Computed values

hybrid DFT (HSE06) gives Mo2Se3Te in P-3m1 (remark: doubtful: it includes the strain energy of another functional's geometry) an energy relative to the P3m1 ordering with 6% unlike pairs of 1.209 meV atom⁻¹.